* Co$_4$Ca$_3$Ge$_4$ [I$\bar{4}$3m, cubic]: r2SCAN shear modulus G 47 GPa, elastic modulus (E) 119 GPa
* NbTaSe$_3$ [P2$_1$/m, monoclinic]: r2SCAN+rVV10 shear modulus G 50 GPa, elastic modulus (E) 125 GPa
* Al$_2$(C$_8$H$_{22}$N$_2$)(PO$_4$)$_2$F$_2$ [P$\bar{1}$, triclinic]: r2SCAN+D4 shear modulus G 8 GPa, elastic modulus (E) 20 GPa
* Ti3NbIr2 [Cmmm]: r2SCAN shear modulus G 96 GPa, elastic modulus (E) 251 GPa
* ScTl$_3$Se$_3$ [P2$_1$/m, monoclinic]: r2SCAN+rVV10 shear modulus G 13 GPa, elastic modulus (E) 33 GPa
* Zn$_4$CdSe$_4$S [R3m, rhombohedral]: r2SCAN+rVV10 shear modulus G 26 GPa, elastic modulus (E) 69 GPa
* CoSO$_4$ [Cmcm, orthorhombic]: r2SCAN shear modulus G 44 GPa, elastic modulus (E) 112 GPa
* ZnAg$_2$SiTe$_4$ [I$\bar{4}$, tetragonal]: r2SCAN shear modulus G 17 GPa, elastic modulus (E) 46 GPa
* Al$_8$Mn$_4$Th [I4/mmm, tetragonal]: r2SCAN shear modulus G 75 GPa, elastic modulus (E) 178 GPa
* VMg$_4$O$_5$ [I4/m, tetragonal]: r2SCAN+U shear modulus G 129 GPa, elastic modulus (E) 309 GPa
* Pd$_3$LaSe$_4$ [Pm$\bar{3}$n, cubic]: r2SCAN+rVV10 shear modulus G 28 GPa, elastic modulus (E) 76 GPa
* Sc$_4$PbTe$_3$ [I4/mmm, tetragonal]: r2SCAN shear modulus G 38 GPa, elastic modulus (E) 95 GPa